Task: estimate the rev-vdW-DF2 result for the reaction Ir(EtCp)(chd)* → Ir(EtCp)* + chd* on Ir(111) precovered with 5.0 O per nm² (1.61 nm² cell, chd: 1,3-cyclohexadiene) (remark: this method missed its lab check on clean surfaces' barriers; the path may rise further; any barrier to entering the layer is left out; only an estimate, as no saddle converged).
Answer: energy of the transition state relative to the gas-phase reactant -1.24 eV

Task: estimate the RPBE//rev-vdW-DF2 result for the reaction Ru(chd)(CO)3* → Ru(chd)(CO)2* + CO* on Al-terminated RuAl(100) precovered with 1.9 CH3CH(CH2)CH3 per nm² (1.61 nm² cell, chd: 1,3-cyclohexadiene) (remark: any barrier to entering the layer is left out; DFT didn't follow the whole path).
Answer: energy of the transition state relative to the gas-phase reactant 1.19 eV

Q: What does optB88-vdW//rev-vdW-DF2 give for the reaction Ru(C6H6)(chd)* → Ru(cyclo[CCHCHCHCHCH])(chd)* + H* on Ru(10-15) precovered with 5.9 CO per nm² (1.69 nm² cell, chd: 1,3-cyclohexadiene) (remark: the same calculation in rev-vdW-DF2 missed its lab check on clean surfaces' barriers; any barrier to entering the layer is left out)?
A: The energy of the transition state relative to the gas-phase reactant is -3.20 eV.

Task: estimate the optB88-vdW//rev-vdW-DF2 result for H2O* → OH* + H* on Cp-precovered Mo(321) (2.4 Cp/nm²) (supercell area of 1.67 nm²) (remark: the same calculation in rev-vdW-DF2 missed its lab check on clean surfaces' barriers; the layer has a lower arrangement that the search missed; any barrier to entering the layer is left out).
Answer: energy of the transition state relative to the gas-phase reactant -0.21 eV

Q: What does r2SCAN+rVV10//rev-vdW-DF2 give for the reaction Al(CH3)2Cl* → Al(CH3)Cl* + CH3* on Al/Ni-terminated NiAl(110) precovered with 22.4 Ni per nm² (0.94 nm² cell) (remark: the same calculation in rev-vdW-DF2 missed its lab check on clean surfaces' barriers; the surface itself rearranges; may include the slab's own magnetism)?
A: The energy of the transition state relative to the gas-phase reactant is -2.58 eV and the energy of the transition state less that on the clean surface, both relative to the gas is -1.56 eV.

Q: What does rev-vdW-DF2 give for the dissociation of adsorbed CH3CH(CH3)OH into adsorbed CH3CH(CH3)O and H on Cl-precovered Rh(111) (6.0 Cl atoms per nm²) (supercell area of 1.01 nm²) (remark: this method missed its lab check on clean surfaces' barriers; any barrier to entering the layer is left out)?
A: The energy of the transition state relative to the gas-phase reactant is 0.27 eV.

Task: estimate the RPBE//rev-vdW-DF2 result for the splitting of surface-bound WO2Cl2 into adsorbed WOCl2 and one oxygen adatom on the silicon-terminated (112) face of tetragonal WSi2 precovered with 5.6 iodine atoms per square nanometer (supercell area of 1.24 nm²) (remark: the surface itself rearranges; counts from the reactant's rearranged layer; the top may be too high, as its layer is in a higher form than the reactant's; may include a further rebuilding of the surface).
Answer: energy of the transition state relative to the gas-phase reactant 2.16 eV and energy of the transition state less that on the clean surface, both relative to the gas 2.44 eV

Q: What does RPBE//rev-vdW-DF2 give for the reaction SiHCl3* → SiHCl2* + Cl* on Si-terminated MnP-type RhSi(011) (axes b < a < c) precovered with 7.6 Cl per nm² (1.58 nm² cell) (remark: the layer rearranges into a higher form than its reference, and a lower one may exist)?
A: The energy of the transition state relative to the gas-phase reactant is 3.58 eV.

Q: What does rev-vdW-DF2 give for the reaction Ti(N(CH3)2)2Cl2* → Ti(N(CH3)2)2Cl* + Cl* on Al-terminated γ-TiAl(110) precovered with 7.3 CH3 per nm² (supercell area of 1.37 nm²) (remark: this method missed its lab check on clean surfaces' barriers; the barrier may be far too high, as the path may not begin at the reactant's lowest pose; the surface itself rearranges; counts from the reactant's rearranged layer; any barrier to entering the layer is left out)?
A: The energy of the transition state relative to the gas-phase reactant is 0.21 eV.

Task: estimate the RPBE//rev-vdW-DF2 result for the reaction Al(N(CH3)2)3* → Al(N(CH3)2)2* + N(CH3)2* on Al-terminated θ-CuAl2(001) precovered with 8.2 Cl per nm² (1.83 nm² cell) (remark: the surface itself rearranges; the layer rearranges into a higher form than its reference, and a lower one may exist; getting through the layer probably has a higher barrier; only an estimate, as no saddle converged).
Answer: energy of the transition state relative to the gas-phase reactant 3.54 eV

Task: estimate the RPBE//rev-vdW-DF2 result for SiH3N(CH3)2* → SiH2N(CH3)2* + H* on Si-terminated IrSi(011) (b < a < c) with 7.6 Cl nm⁻² preadsorbed (supercell area of 1.57 nm²) (remark: the layer rearranges into a higher form than its reference, and a lower one may exist; any barrier to entering the layer is left out).
Answer: energy of the transition state relative to the gas-phase reactant 2.20 eV

Q: What does r2SCAN+rVV10//rev-vdW-DF2 give for the elementary step Al(C2H5)3* → Al(C2H5)2* + C2H5* over the Al/Co termination of CoAl(110) after deposition of 14.3 Al atoms per nm² (supercell area of 0.91 nm²) (remark: the same calculation in rev-vdW-DF2 missed its lab check on clean surfaces' barriers; the saddle has no imaginary mode on a rigid slab; the slab's lower magnetic state isn't used)?
A: The energy of the transition state relative to the gas-phase reactant is -1.76 eV.

Q: What does RPBE//rev-vdW-DF2 give for the reaction SiH3CH3* → SiH2CH3* + H* on Ru/Si-terminated CsCl-type RuSi(110) precovered with 14.4 Si per nm² (0.97 nm² cell)?
A: The energy of the transition state relative to the gas-phase reactant is 1.12 eV.

Q: What does rev-vdW-DF2 give for bond scission in SiClI3* yielding SiClI2* + I* on Si-terminated HfSi(210) (axes chosen so that b < c < a) (remark: this method missed its lab check; it probably has a faster way to split)?
A: The energy of the transition state relative to the gas-phase reactant is -3.03 eV.

Q: What does r2SCAN+rVV10//rev-vdW-DF2 give for the reaction NiCp(NO)* → Ni(cyclo[CCHCHCHCH])(NO)* + H* on Ni/Si-terminated NiSi(111) precovered with 5.2 Cl per nm² (supercell area of 1.16 nm²) (remark: the same calculation in rev-vdW-DF2 missed its lab check on clean surfaces' barriers; the barrier may be too high, as the path starts above the reactants' lowest state; the layer rearranges into a higher form than its reference, and a lower one may exist; the search may have missed a lower arrangement of the layer)?
A: The energy of the transition state relative to the gas-phase reactant is 0.36 eV and the energy of the transition state less that on the clean surface, both relative to the gas is 1.94 eV.

Q: What does RPBE//rev-vdW-DF2 give for the reaction Co(tmeda)Cl2* → Co(tmeda)Cl* + Cl* on Co/Si-terminated CoSi(100) precovered with 10.2 H per nm² (1.56 nm² cell, tmeda: tetramethylethylenediamine) (remark: the top lies below the separated reactants or products)?
A: The energy of the transition state relative to the gas-phase reactant is 0.79 eV.

Q: What does RPBE//rev-vdW-DF2 give for the elementary step Si2Cl6* → SiCl2SiCl3* + Cl* on Si-terminated MoSi2(112) (tetragonal phase) at an initial Cl* coverage of 6.5 nm⁻² (supercell area of 1.24 nm²) (remark: the saddle has no imaginary mode on a rigid slab; the surface itself rearranges; the layer rearranges into a higher form than its reference, and a lower one may exist; may include a further rebuilding of the surface; the barrier may be too low, as DFT didn't follow the whole path)?
A: The energy of the transition state relative to the gas-phase reactant is 2.80 eV.

Task: estimate the RPBE//rev-vdW-DF2 result for the reaction Ni(CH2CHCH2)(Cp)* → Ni(Cp)* + CH2CHCH2* on Si-terminated NiSi2(111) precovered with 5.2 CH2CHCH2 per nm² (supercell area of 1.15 nm²) (remark: the barrier may be too high, as the path starts above the reactants' lowest state; counts from the reactant's rearranged layer; the top may be too high, as its layer is in a higher form than the reactant's; the search may have missed a lower arrangement of the layer; the path may rise further; a lower path may have been missed; only an estimate, as no saddle converged).
Answer: energy of the transition state relative to the gas-phase reactant 5.56 eV

Q: What does optB88-vdW//rev-vdW-DF2 give for the reaction Ti(CH3)2Cp2* → Ti(CH2)(CH3)Cp2* + H* on Si-terminated C54-TiSi2(111) precovered with 13.2 H per nm² (supercell area of 1.82 nm²) (remark: the same calculation in rev-vdW-DF2 missed its lab check on clean surfaces' barriers; the layer has a lower arrangement that the search missed; the barrier may be too high, as the path starts above the reactants' lowest state; the surface itself rearranges; counts from the reactant's rearranged layer; the top may be too high, as its layer is in a higher form than the reactant's; the search may have missed a lower arrangement of the layer; may include a further rebuilding of the surface; only an estimate, as no saddle converged)?
A: The energy of the transition state relative to the gas-phase reactant is 1.37 eV and the energy of the transition state less that on the clean surface, both relative to the gas is 1.55 eV.

Q: What does optB88-vdW//rev-vdW-DF2 give for the reaction Co(iPr-dad)2* → Co(CH3CH(CH3)NCHCNCH(CH3)CH3)(iPr-dad)* + H* on Si-terminated CoSi2(111) precovered with 0.7 iPr-dad per nm² (1.49 nm² cell, iPr-dad: 1,4-diisopropyl-1,4-diazabutadiene) (remark: the same calculation in rev-vdW-DF2 missed its lab check on clean surfaces' barriers; any barrier to entering the layer is left out)?
A: The energy of the transition state relative to the gas-phase reactant is -0.54 eV.